{"formula": "hexagonal gallium mononitride", "case": "(Cd_Ga + Mn_Ga) complex, in its lowest form at each charge", "xc": "HSE06 hybrid DFT", "remark": "not checked against measurements", "minimum principal component of the elastic dipole tensor for q = 0 (positive = expansive) [eV]": 6.6, "middle principal value of the elastic dipole tensor Pij at q = 0 (positive = expands the crystal) [eV]": 7.8, "largest principal value of the elastic dipole tensor in charge state 0 (positive for lattice expansion) [eV]": 13.4}
{"formula": "α-quartz SiO2(0001) carrying 9.7 F/nm², where 4.2 O/nm² were each replaced by 2 F", "case": "1.44 nm² cell", "xc": "rev-vdW-DF2//r²SCAN+rVV10", "vacuum-level shift ΔE_vac from the unmodified surface, with the slab-interior potential as reference [eV]": 0.03}
{"formula": "α-In2Se3-type monolayer of Al2SSe2 (Se-Al-S-Al-Se from the bottom)", "case": "in a form with both metals fourfold, on the polar form's lattice", "xc": "r²SCAN+rVV10", "remark": "not checked against measurements", "relative energy (polar phase set to zero) [meV per 5-atom cell]": 217.88}
{"formula": "amorphous multicomponent oxide with In, Ga and Zn cations in a mole ratio of 3:1:1", "case": "O atom (neighbours In at 2.07 Å (which has 4 O), Zn at 2.08 Å (4 O), In at 2.16 Å (6 O), In at 2.21 Å (6 O)), defect-free, quenched sample 7, 1 eV broadening, energy scale calibrated to ZnO's measured peak", "xc": "r²SCAN with half a core hole", "remark": "not checked against measurements; a learned potential made the glass", "O K-edge σ_abs at peak 1 of 3 [Mb]": 1.20, "O K-edge XAS intensity at the top of peak 2 of 3 (as a cross section) [Mb]": 0.78, "O K-edge XAS peak height (absolute cross section, 3rd of 3 peaks) [Mb]": 0.80}